ordered HgBeS0.5Se1.5 in P3m1 / PBEsol / incompressibility 62 GPa